First-principles data

formula	system	functional	remark	C_Q (e²qQ/h) of ⁷¹Ga [MHz]	asymmetry ηQ of the quadrupole coupling tensor
melt-quenched amorphous InGaZnO4 (quench rate 270 K/ps)	Ga atom (with a share of the trapped electrons; neighbours O at 1.87, 1.93 and 2.06 Å; nearest metal In at 2.85 Å; 1.55 Å from the defect) at an O vacancy (charge 0; the missing O was bonded to 2 In, 1 Ga and 1 Zn; nearest metals Ga at 1.5 Å, Zn at 2.2 Å, In at 2.3 Å, In at 2.8 Å and Ga at 3.3 Å)	DFT (r2SCAN)	such values missed their lab check; a learned potential made the glass	23.3	0.09